Computed values

compound & case & functional & result \\
\hline
substitutional Ag on one Al site 5.3 Å below the Al-terminated Al$_{3}$Ta(110) surface & - & rev-vdW-DF2 & height of Ag above the clean surface's top atoms -5.35 Å; displacement of Ag from the lattice site 0.01 Å; distance from Ag to the nearest Al 2.68 Å; distance from Ag to the nearest Ta 2.92 Å; Bader charge of Ag -1.33 e; largest displacement of a host atom 0.07 Å \\
substitutional Ag on the Rh site 0.5 Å below the Si-terminated (011) surface of MnP-type RhSi & axes b < a < c & rev-vdW-DF2 & height of Ag above the clean surface's top atoms -0.13 Å; displacement of Ag from the lattice site 0.41 Å; distance from Ag to the nearest Si 2.49 Å; distance from Ag to the nearest Rh 2.83 Å; Bader charge of Ag -0.18 e; largest displacement of a host atom 0.18 Å \\